Calculated properties

formula  symmetry  case  theory  remark  electron affinity [eV]  experiment
tungstic oxide  Pbcm  (001) slab, terminated by a half-occupied layer of O over WO2, from the bulk band edges  r²SCAN  -  6.0  WO3 (P21/c): electron affinity = 6.4 eV
CaMn(BO3)2  R-3  (10-14) slab, terminated by O over O and B, from the bulk band edges  HSE06  -  4.5  -
C12H12CdN12  P-1  (001) slab, terminated by H (out of CH) over N, C, H, C, NH, H, C, NH, C, H, H, C, NH, C, H, NH, C, H, C, N, N, CH and C, from the bulk band edges  HSE06  -  1.2  -
ordered SrSe0.5S0.5  P4/mmm  (110) slab, terminated by Sr2SeS over Sr2SeS, from the bulk band edges  HSE06  -  1.9  -
half-Heusler YPdSb  F-43m  (100) surface, ending in half a plane of Pd over YSb, from the bulk band edges  r²SCAN  -  3.4  -
ordered In0.25Ga0.75As  P-43m  (210) slab, terminated by a half-occupied layer of Ga over As, Ga (out of InGa) and As, from the bulk band edges  r2SCAN+rVV10  -  4.2  -
PbFCl-type neodymium oxide chloride  -  (001) slab, terminated by Cl over Nd, from the bulk band edges  HSE06  4f levels left out  2.1  -
Zr2Pd2GaBi  I-42d  (101) slab, terminated by Pd over ZrBi, Pd and ZrGa, from the bulk band edges  r²SCAN  -  3.6  -
delafossite silver iron oxide  R-3m  (01-12) slab, terminated by O over AgFe, from the bulk band edges  r2SCAN+U  -  4.0  -
Sr2CoTaO6  Fm-3m  (111) slab, terminated by a half-occupied layer of Co over SrO3, from the bulk band edges  HSE06  -  1.9  -
Cs2Zn(N3)4  Pca2_1  (100) slab, terminated by a half-occupied layer of N over N, from the bulk band edges  HSE06  -  1.2  -
CdGa4Sb4S  R3m  (01-120) slab, terminated by a half-occupied layer of CdS over Ga4Sb4, from the bulk band edges  r2SCAN+rVV10  -  4.3  -
Na2ZrGe2O7  P-1  (1-10) slab, terminated by O over O, from the bulk band edges  r²SCAN  -  1.9  -
Cs3PuO4(OH)2·3H2O  C2/c  (111) slab, terminated by H (out of OH) over O (out of OH), H (out of OH), CsH, H, O (out of OH) and H, from the bulk band edges  r²SCAN  -  2.4  -
apatite-type Ba2La3Si3O12F  -  (0001) slab, terminated by a half-occupied layer of Ba over 3 O, La3Si3O6F, 3 O, 2 Ba and 3 O, from the bulk band edges  r²SCAN  -  0.3  -
Ba2SeO5  I4mm  (100) slab, terminated by 2 O over Ba2SeO, from the bulk band edges  r²SCAN  -  3.3  -
rubidium tetrathiotungstate  Pnma  (100) slab, terminated by RbS2 over S, a half-occupied layer of W and Rb, from the bulk band edges  r2SCAN+rVV10  -  3.7  -
CrF3  R-3c  (01-12) surface, ending in half a plane of F over F and Cr, from the bulk band edges  HSE06  -  5.3  -
Sr4ZrTi3O12  P4/mmm  (001) surface, ending in SrO over TiO2, SrO, TiO2, SrO and TiO2, from the bulk band edges  r²SCAN  -  1.6  -
Y3CoO6  Cmc2_1  (110) slab, terminated by O over Y, from the bulk band edges  HSE06  -  2.7  -
BaPr2NiO5  Immm  (011) slab, terminated by a half-occupied layer of Ba over O, from the bulk band edges  r2SCAN+U  4f levels left out  0.6  -
copper aluminum selenide  P4_2/m  (101) slab, terminated by Se over AlSe, from the bulk band edges  HSE06  -  3.1  -
ordered Hf0.75Ti0.25O2  P-1  (10-2) slab, terminated by 5 O over Hf2O, from the bulk band edges  HSE06  -  2.6  -
ordered MgSe0.8S0.2  Immm  (010) slab, terminated by Mg5Se4S over Mg5Se4S, from the bulk band edges  r²SCAN  -  2.7  -